DFT results

When Ag2RhSr3 (Pnma) is calculated with DFT (r2SCAN), the mean Bader effective charge QB of Sr is 1.28 e, the mean Bader effective charge QB of Rh is -1.36 e and the mean Bader effective charge QB of Ag is -1.23 e.